DFT results

r2SCAN gives Y2CoTi2N5 (space group No. 8) a cell volume per atom of 11.3 Å³/atom.
r²SCAN+rVV10 predicts that MoAu3P2 (space group No. 187) has a magnetic moment of 0.00 μB per atom.